First-principles data

compound; space group; method; atomic volume [Å³ per atom]
GaIr2Ta; I4/mmm, no. 139; PET-OMat-S (machine-learned potential); 15.3